First-principles data

Crystal	Symmetry	Theory	Result
FePd₄Cu₅	P4/mmm	r2SCAN+SOC	magnetic anisotropy constant -0.30 MJ/m³; magnetic anisotropy energy -0.24 meV per magnetic atom
Mn6OF11	C2	r2SCAN+U	rms displacement at 298 K (Mn, a) 0.089 Å; rms displacement at 298 K (Mn, b) 0.095 Å; rms displacement at 298 K (Mn, c) 0.095 Å; rms displacement at 298 K (O, a) 0.126 Å; rms displacement at 298 K (O, b) 0.085 Å; rms displacement at 298 K (O, c) 0.125 Å